{"formula": "parallel bilayer GaSe with AbbA BccB stacking", "case": "stacking listed bottom to top, anions in uppercase", "xc": "rev-vdW-DF2", "remark": "not checked against measurements", "computed energy gap [eV]": 1.37}
{"formula": "monoclinic Hf₀.₅Zr₀.₅O₂ (P21/c) alloyed with Si at 18.8% of the metal sites", "case": "zero stress, one Hf₁₃Zr₁₃Si₆O₆₄ special quasirandom structure (SQS)", "xc": "LDA", "remark": "not checked against measurements; the monoclinic phase is strongly distorted", "computed energy gap (counting any defect levels) [eV]": 3.66}
{"formula": "Pbca ZrO₂ with 6.25% Ge cation-site substitution and 1.56% uncompensated O-site vacancies", "case": "zero stress, one Zr₃₀Ge₂O₆₃ special quasirandom structure (SQS)", "xc": "HSE06 on r²SCAN+rVV10 geometries", "remark": "not checked against measurements", "computed energy gap (counting any defect levels) [eV]": 3.80}
{"formula": "Cd-doped antipolar orthorhombic Pbca ZrO₂ with 6.25% Cd on the cation sites and 3.12% charge-compensating O vacancies on the O sites", "case": "zero stress, one Zr₃₀Cd₂O₆₂ special quasirandom structure (SQS)", "xc": "HSE06 on r²SCAN+rVV10 geometries", "remark": "not checked against measurements", "computed energy gap (counting any defect levels) [eV]": 4.72}
{"formula": "α-PbO₂-type TiO₂ with 1 Ce substituted for Ti per 8 formula units", "case": "unstressed C2 phase", "xc": "HSE06 on r²SCAN+rVV10 geometries", "remark": "not checked against measurements; the α-PbO2-type cell is partly reconstructed; the α-PbO2-type cell's phonons weren't tested", "computed energy gap [eV]": 3.83}
{"formula": "Gd-doped, O-deficient tetragonal ZrO₂ (P42/nmc) with Gd on 6.25% of cation sites and compensating vacancies on 1.56% of O sites", "case": "lattice-matched to the polar phase's (001) plane under -1% biaxial strain, own minimum-energy orientation, cation disorder from a single Zr₃₀Gd₂O₆₃ SQS", "xc": "HSE06 on r²SCAN+rVV10 geometries", "remark": "not checked against measurements; 4f levels left out", "computed energy gap (counting any defect levels) [eV]": 5.66}
{"formula": "w-AlN:Sc with Sc at 27.1% of cation sites", "case": "film orientation (0001), 0% biaxial strain, Al₃₅Sc₁₃N₄₈ simulation cell, one quasi-random structure", "xc": "HSE06 on r²SCAN+rVV10 geometries", "remark": "this method missed its lab check", "computed energy gap (counting any defect levels) [eV]": 4.80}
{"formula": "yttrium and tantalum co-doped tetragonal-phase HfO₂ (P42/nmc), at 6.25% and 6.25% of cation sites, respectively", "case": "zero stress, one Hf₂₈Y₂Ta₂O₆₄ special quasirandom structure (SQS)", "xc": "r²SCAN+rVV10", "remark": "not checked against measurements; the tetragonal cell is distorted, and is tetragonal only on average", "computed energy gap (counting any defect levels) [eV]": 4.35}
{"formula": "rock-salt Al₀.₈₃Sc₀.₁₇N doped with 2.08 at.% Y (cation basis)", "case": "zero stress, one Al₃₉Sc₈YN₄₈ special quasirandom structure (SQS)", "xc": "HSE06 on r²SCAN+rVV10 geometries", "remark": "this method missed its lab check", "computed energy gap (counting any defect levels) [eV]": 3.16}
{"formula": "wurtzite AlN with 8.33% Mg and 8.33% Si on the cation sublattice", "case": "zero stress, single Al₄₀Mg₄Si₄N₄₈ SQS, homogeneous polarization switching via the nonpolar h-BN-like phase", "xc": "HSE06 on r²SCAN+rVV10 geometries", "computed energy gap (at the transition state) [eV]": 4.33}
{"formula": "barium-doped HfO₂ in the polar Pca2_1 phase, Ba on 3.12% of cation sites with compensating V_O on 1.56% of O sites", "case": "(001) film with εxx = εyy = +3% in the film plane, one Hf₃₁BaO₆₃ SQS supercell, homogeneous reversal via space group Pbcm, O atoms traversing the cation planes", "xc": "HSE06 on r²SCAN+rVV10 geometries", "computed energy gap (at the transition state) [eV]": 4.55}
{"formula": "w-AlN:Sc with Sc at 27.1% of cation sites", "case": "zero stress, one Al₃₅Sc₁₃N₄₈ special quasirandom structure (SQS)", "xc": "r²SCAN", "remark": "the same calculation in HSE06 missed its lab check", "computed energy gap (counting any defect levels) [eV]": 3.95}
{"formula": "perovskite SrTiO₃ with 1 Ti replaced by Zr in a supercell of 4 formula units", "case": "P4 film, (001) orientation, epitaxially clamped to SrRuO₃", "xc": "HSE06 on r²SCAN+rVV10 geometries", "remark": "not checked against measurements; functionals give different space groups; for one orientation of the dopants", "computed energy gap [eV]": 3.60}
{"formula": "wurtzite GaN with 16.7% Ca and 8.33% Ta on the cation sublattice", "case": "zero stress, one Ga₃₆Ca₈Ta₄N₄₈ special quasirandom structure (SQS)", "xc": "HSE", "remark": "this method missed its lab check", "computed energy gap (counting any defect levels) [eV]": 2.55}
{"formula": "wurtzite GaN with 12.5% Zn and 12.5% Zr on the cation sublattice", "case": "zero stress, one Ga₃₆Zn₆Zr₆N₄₈ special quasirandom structure (SQS)", "xc": "HSE06 on r²SCAN+rVV10 geometries", "remark": "this method missed its lab check", "computed energy gap (counting any defect levels) [eV]": 2.59}
{"formula": "Sr-doped, O-deficient tetragonal HfO₂ (P42/nmc) with Sr on 6.25% of cation sites and compensating vacancies on 3.12% of O sites", "case": "lattice-matched to the polar phase's (111) plane under +2% biaxial strain, own minimum-energy orientation, cation disorder from a single Hf₃₀Sr₂O₆₂ SQS", "xc": "LDA", "remark": "not checked against measurements; the tetragonal cell is distorted, and is tetragonal only on average", "computed energy gap (counting any defect levels) [eV]": 4.09}